[DFT (r2SCAN)] ZnRh₃La₂Sb₄ [P4̄m2, No. 115]: absorption of a small sphere in water (400 to 700 nm) = 16 μm²/μm³, absorption of a small sphere in water (700 to 1350 nm) = 7.7 μm²/μm³
[DFT (r2SCAN)] Sn₅Mg₇ [C2/m, No. 12]: absorption of a small sphere in water (400 to 700 nm) = 9.5 μm²/μm³, absorption of a small sphere in water (700 to 1350 nm) = 3.1 μm²/μm³
[DFT (r2SCAN)] Zr₄As₃P [R3̄m, No. 166]: absorption of a small sphere in water (400 to 700 nm) = 17 μm²/μm³, absorption of a small sphere in water (700 to 1350 nm) = 8.4 μm²/μm³
[DFT (r2SCAN)] AlFe₂Y [Pmma, No. 51]: absorption of a small sphere in water (400 to 700 nm) = 15 μm²/μm³, absorption of a small sphere in water (700 to 1350 nm) = 5.5 μm²/μm³
[r2SCAN+rVV10] La₈As₃NTe₄ [R3̄m, No. 166]: absorption of a small sphere in water (400 to 700 nm) = 7.7 μm²/μm³, absorption of a small sphere in water (700 to 1350 nm) = 14 μm²/μm³
[DFT (r2SCAN)] Co₆LuGe₆ [P6/mmm, No. 191]: absorption of a small sphere in water (400 to 700 nm) = 12 μm²/μm³, absorption of a small sphere in water (700 to 1350 nm) = 4.8 μm²/μm³
[DFT (r2SCAN)] Cu₂Pd₃La₂ [Cmcm, No. 63]: absorption of a small sphere in water (400 to 700 nm) = 16 μm²/μm³, absorption of a small sphere in water (700 to 1350 nm) = 6.4 μm²/μm³
[DFT (r2SCAN)] PrSi [Pnma, No. 62]: absorption of a small sphere in water (400 to 700 nm) = 13 μm²/μm³, absorption of a small sphere in water (700 to 1350 nm) = 5.6 μm²/μm³
[DFT (r2SCAN)] Al₃Tm₂Si₂ [C2/m, No. 12]: absorption of a small sphere in water (400 to 700 nm) = 10 μm²/μm³, absorption of a small sphere in water (700 to 1350 nm) = 4.1 μm²/μm³
[DFT (r2SCAN)] Pt₈YLa₃ [R3m, No. 160]: absorption of a small sphere in water (400 to 700 nm) = 13 μm²/μm³, absorption of a small sphere in water (700 to 1350 nm) = 4.2 μm²/μm³
[DFT (r2SCAN)] BeRh₄Si₂ [P4/mmm, No. 123]: absorption of a small sphere in water (400 to 700 nm) = 19 μm²/μm³, absorption of a small sphere in water (700 to 1350 nm) = 7.4 μm²/μm³
[DFT (r2SCAN)] Ga₃Pt₂PdMg₃ [P6̄2m, No. 189]: absorption of a small sphere in water (400 to 700 nm) = 23 μm²/μm³, absorption of a small sphere in water (700 to 1350 nm) = 3.0 μm²/μm³
[DFT (r2SCAN)] Al₃Ga₄ZnBa₂ [P4̄m2, No. 115]: absorption of a small sphere in water (400 to 700 nm) = 11 μm²/μm³, absorption of a small sphere in water (700 to 1350 nm) = 5.8 μm²/μm³
[DFT (r2SCAN)] hexagonal Pt₃Zr: absorption of a small sphere in water (400 to 700 nm) = 7.0 μm²/μm³, absorption of a small sphere in water (700 to 1350 nm) = 2.2 μm²/μm³
[DFT (r2SCAN)] Ga₅Co₂Y [Immm, No. 71]: absorption of a small sphere in water (400 to 700 nm) = 13 μm²/μm³, absorption of a small sphere in water (700 to 1350 nm) = 6.2 μm²/μm³
[DFT (r2SCAN)] ZrNaS₂ [R3̄m, No. 166]: absorption of a small sphere in water (400 to 700 nm) = 5.9 μm²/μm³, absorption of a small sphere in water (700 to 1350 nm) = 25 μm²/μm³